Calculated properties

- cubic Mg6HfS8 in Fm-3m, evaluated at temperature T = 300 K: DFT-r2SCAN lattice thermal conductivity 3.5 W/m-K, kL (no isotope scattering) 3.5 W/m-K, lattice thermal conductivity κL for 100 nm grains 2.6 W/m-K, lattice thermal diffusivity (D_lat) 1.7 mm²/s, CV/V 1.98 MJ/(m³ K), Cv-weighted anharmonic phonon linewidth as % of frequency 2.2
- monoclinic FeAs2O6 in C2/m, evaluated at temperature T = 300 K: r2SCAN+U frequency at which the normalised accumulated lattice thermal conductivity reaches 50% 101 cm⁻¹, frequency at which the normalised accumulated lattice thermal conductivity reaches 90% 288 cm⁻¹